Simulation summary

Within PBEsol, BaLu3 in P4/mmm, tetragonal is found to have a V/N of 32.1 Å^3/atom.
Within SCAN+rVV10, MgHg2Cd2S5 in Imm2, orthorhombic is found to have a V/N of 24.6 Å^3/atom.
Within r2SCAN+D3(BJ), K4SeSO6 in P3m1 (-1% biaxial strain in the (0001) plane) is found to have a V/N of 17.8 Å^3/atom.
Cs2CoS2F in P-3m1, trigonal (+1.5% [0001] uniaxial strain) was studied in r2SCAN, where its V/N equals 22.3 Å^3/atom.